{"formula": "TaCu₃", "sg": "Pmmn", "xc": "r2SCAN", "formation energy [eV per atom]": 0.11}